RPBE//PBE0-D3(BJ) predicts that the gas-phase reaction Zr(N(CH3)2)3Cp → ZrH(N(CH3)2)2Cp + CH3NCH2 (remark: not checked against measurements) has a ΔH_rxn at 298 K of 130.4 kJ/mol.

optB88-vdW//rev-vdW-DF2 gives the reaction Ti(N(CH3)2)2(Cp)* → Ti(N(CH3)2)(Cp)* + N(CH3)2* on Si-terminated TiSi(210) (axes b < c < a) (remark: this method puts whole depositions too far uphill) a reaction energy with each species adsorbed separately of -0.09 eV.

RPBE + Boltzmann transport with electron-phonon scattering predicts that NbInS₂ (space group No. 187) (remark: the same calculation in r2SCAN missed its lab check on Hall coefficients for a constant mean free path) has a normal Hall coefficient at 295 K (low field along a, negative for n-type conduction) of 5.15 ×10⁻¹⁰ m³/C, a R_H (ordinary, B → 0, B ∥ c, T = 295 K, negative if electron-like) of 0.516 ×10⁻¹⁰ m³/C, a direction-averaged initial slope dρ_H/dB of the ordinary Hall resistivity at 295 K (negative if electron-like) of 3.60 ×10⁻¹⁰ m³/C and a 295 K Hall mobility calculated from directional means (phonon scattering only) of 6.4 cm²/(V s).

r2SCAN-D4//ωB97X-D3(BJ) gives the gas-phase dissociative ionization e⁻ + Zr(OMe)4(CO) → Zr(OMe)3(CO) + OCH3⁺ (rearranged) + 2 e⁻ (remark: not checked against measurements) a thermochemical onset at 0 K of 11.38 eV.

HSE06 on r2SCAN+rVV10 geometries predicts that wurtzite-structure GaN with an overall cation-site Sc fraction of 33.3% and the dopants filling adjacent cation layers along c in turn (stress-free, Ga32Sc16N48 cell, uniform polarization reversal through the layered hexagonal structure) (remark: not checked against measurements) has a polarization reversal barrier of 236.4 meV per formula unit.

r2SCAN gives (311) cleavage of CoSi₂ (space group No. 225) (fluorite-type structure, cut between atomic planes 0.40 Å apart, with Co outermost on one side and Si on the other) (remark: not checked against measurements; may be of another magnetic state; r2SCAN probably overstates the clean faces' magnetism) a relaxed W_sep (1×1 cell, total for the two surfaces) of 4.38 J m-2, an unrelaxed work of separation (both surfaces combined) of 4.85 J m-2, an ideal cleavage strength (rigid separation) of 31.4 GPa, a critical opening δ_c at peak cohesive stress of 0.51 Å and a rigid decohesion energy per bond crossing the cleavage plane of 0.64 eV.

r2SCAN+rVV10 gives dicarbonyl(cyclopentadienyl)(ethyl)ruthenium adsorbed on a full inhibitor layer of (dimethylamino)trimethylsilane (bound by SiMe3(NMe2) + H* → SiC3H9* + C2H7N; 2.8 per nm²), less one molecule per cell, on amorphous SiO2 with 4.1 OH per nm² (1.45 nm² cell) (remark: one patch of a glass that a learned potential made; the slab has a lower form) a minimum H(molecule)–O(surface) distance of 2.30 Å, a vertical position of the precursor's Ru atom relative to the topmost non-hydrogen atom of the unperturbed layer, positive above of 1.5 Å and a q_Bader of the adsorbed molecule of -0.01 e.

r2SCAN+rVV10 predicts that a parallel bilayer of CdI2-type ZnCl2 on H-MoTe2 in AbA AbC stacking (sites lettered from the bottom, anions in capitals, strained to a common lattice) (remark: not checked against measurements) has an E − E(AbA BcA) of 55.16 meV per unit cell, an interlayer distance between facing atomic planes of 3.973 Å and a potential step ΔV (upper minus lower vacuum) of 71.1 mV.

r2SCAN+rVV10 on r2SCAN geometries gives (111) cleavage through a layer of substitutional V on Al sites in Al (space group No. 225) (3.63 V per nm² or 1 per 4 primitive cells of the plane, neutral cell, cut between atomic planes 2.30 Å apart) (remark: not checked against measurements) a relaxed work of separation W_sep (both surfaces combined) of 2.42 J m-2.

LC-ωPBE-D3(BJ)/SMD//B3LYP-D4 gives the aqueous cleavage of the Ge-Si bond of Ge(SiH3)2(OH)-SiH3 (a cluster model of SiGe) by F⁻ (3 further explicit waters, etchant at 1 mol/L, associative path) (remark: this method missed its lab check; no saddle was found, so a constrained structure stands in for it) a G(TS1) − G(separated reactants) for Ge–F formation at 25 °C of 68.3 kJ/mol.

rev-vdW-DF2//r2SCAN+rVV10 gives the reaction Cl* + H* → HCl(g) (recombinative desorption) at two bonded surface atoms (Ga-Cl and N-H) on otherwise clean (101̄0)-oriented GaN surface (1.32 nm² cell) (remark: not checked against measurements) an overall reaction energy, products separated of 2.89 eV.

r2SCAN+rVV10//rev-vdW-DF2 predicts that an adlayer of atomic Zn on Mo(110) (1.12 nm² cell) (remark: not checked against measurements; lies above a mixture of thinner and denser layers in rev-vdW-DF2) has a mean energy of adsorption per adsorbed species at 2.7 nm⁻² (more negative = stronger binding, zero = unbound) of -2.06 eV, a mean energy of adsorption per adsorbed species at 5.3 nm⁻² (more negative = stronger binding, zero = unbound) of -2.19 eV, a mean energy of adsorption per adsorbed species at 8.0 nm⁻² (more negative = stronger binding, zero = unbound) of -2.25 eV and a mean energy of adsorption per adsorbed species at 10.7 nm⁻² (more negative = stronger binding, zero = unbound) of -2.33 eV.

PBE0-D3(BJ)//ωB97X-D3(BJ) gives the gas-phase DEA reaction CF₂Br₂ + e⁻ → CFBr₂ + F⁻ (remark: not checked against measurements) a thermochemical onset at 0 K of 1.47 eV.

r2SCAN on r2SCAN+rVV10 geometries gives Yb substituting for Al at the 180° domain wall on (112̄0) in wurtzite AlN (the armchair inversion boundary, charge 0, one defect per 107 Å² of wall) (remark: not checked against measurements) an E_b to the domain wall (positive if attractive) of 0.029 eV and an abs(E_domain 1 − E_domain 2) of the defect of 0.000 eV.

r2SCAN predicts that an O atom (bonded to 1 Ga and 2 Zn; 3.70 Å from the defect) at an O vacancy (charge 0; the missing O was bonded to 1 In and 2 Ga; nearest metals Ga at 1.5 Å, In at 1.9 Å, Ga at 2.7 Å, Zn at 3.2 Å and Zn at 3.3 Å) in low-density amorphous InGaZnO₄ (4.75 g/cm³) (remark: such values missed their lab check; a learned potential made the glass) has a ¹⁷O NMR quadrupolar coupling parameter C_Q of 4.80 MHz and an asymmetry parameter of the nuclear quadrupole interaction of 0.04.

transition-state theory on ωB97M-V//r2SCAN+rVV10 predicts that the reaction Ru(tmm)(CO)3 → Ru(tmm)(CO)2* + CO (Ru(tmm)(CO)3 = tricarbonyl(trimethylenemethane)ruthenium) at a full inhibitor layer of acetic acid (bound by AcOH + OH* → C2H3O2* + H2O; 4.5 per nm²), less one molecule per cell, on hydroxylated monoclinic ZrO₂ (1̄11) surface with a bridging OH density of 4.5 nm⁻² (1.33 nm² cell, gas at 10 Pa) (remark: not checked against measurements; no saddle was found; the products lie above the transition state; with estimated vibrations) has a log10 of the net turnover frequency in s⁻¹ at 150 °C, neglecting competing reactions of -8.9, a log10 of the net turnover frequency in s⁻¹ at 250 °C, neglecting competing reactions of -7.1 and a log10 of the net turnover frequency in s⁻¹ at 350 °C, neglecting competing reactions of -5.9.